## clean (010) face of orthorhombic NiSi (Pnma, shortest axis b), Cl atom (in Cl2Ga; bonded to Ga) of reacted GaCl3 (split into Cl2Ga (on Ni and Si) and Cl (on Si)), θ = 0.89 nm⁻²
r²SCAN+rVV10 results
remark: the thin slab distorts; the surface is metastable, as it has a lower form; other products may be lower
Cl–Ga bond length: 2.15 angstrom
z coordinate relative to the highest non-hydrogen atom of the slab without adsorbate: 3.7 angstrom